{"formula": "AlGa4InSb6", "sg": "Cm, no. 8", "xc": "r2SCAN", "lattice parameter a [angstrom]": 7.576, "lattice parameter b [angstrom]": 13.13, "c lattice constant [angstrom]": 7.216}
{"formula": "Br6GePb2", "sg": "P-31m, no. 162", "case": "Sb atom occupying a Pb lattice site (Sb_Pb), on 1 of 6 sublattice sites", "xc": "MS-B86bl", "remark": "doubtful: the cell's symmetry or starting geometry may have kept it from a lower structure", "total spin moment m_s of the cell [Bohr magnetons]": 1, "largest local magnetic moment (spin contribution) [Bohr magnetons]": 0.291}
{"formula": "NiO2", "case": "N atom occupying an O lattice site (N_O) in a sheet, on 1 of 24 sublattice sites", "xc": "PBEsol", "remark": "doubtful", "E_vac − E_CBM [eV]": 7.41}
{"formula": "Ru", "xc": "N12", "N(E) within ~0.4 eV of E_F [states/eV per atom]": 0.835}
{"formula": "AlLaPd4", "sg": "Cmmm, no. 65", "case": "neutral La interstitial (La_i), 36-atom supercell, referenced to the pure elements", "xc": "BLYP", "remark": "doubtful: it includes the strain energy of another functional's geometry", "E_form [eV]": 3.40}
{"formula": "In6PSb5", "sg": "C2", "xc": "HSE06", "calculated direct band gap [eV]": 0.322}
{"formula": "AgCuGe2Sr", "sg": "I-4m2, no. 119", "case": "neutral Sr vacancy (V_Sr), 25-atom supercell, referenced to the pure elements", "xc": "r2SCAN", "E_form [eV]": 3.95}
{"formula": "Pd3Rh2", "case": "(0001)-cut slab, approx. thickness: 11 Å, orientation: {111} (parent cubic basis), substitution: Co for outermost Rh", "xc": "r2SCAN", "net spin moment [μB per atom]": 0.99}